Simulation summary

Within r2SCAN molecular dynamics, the recoil ejection of F from the surface of H-passivated Si(100)-2×1 (one H on every dimer atom) after an uptake of 0.8 HF/nm² (kick along the outward normal to the F atom, which has 1 F-Si bond to the surface and is outermost, 1.18 nm² cell at 0 K, one trajectory after a recoil of 7.33 eV) is found to have a rise of the F (at 6.47 fs) of 0.54 Å, a rise of the F (at 13.98 fs) of 1.06 Å, a rise of the F (at 22.8 fs) of 1.57 Å, a rise of the F (at 33.3 fs) of 2.06 Å, a rise of the F (at 45.3 fs) of 2.53 Å and a rise of the F (at 60.3 fs) of 3.05 Å.